Computed values

ωB97M-V/SMD//B3LYP-D4 with no outer waters gives aqueous [WCl2(OH)4]²⁻ (octahedral, triplet) a minimum tungsten–chlorine Wiberg bond index of 0.51, a largest W–Cl Wiberg bond order of 0.52 and a tungsten–hydroxo Wiberg bond order (WBO) of 0.64.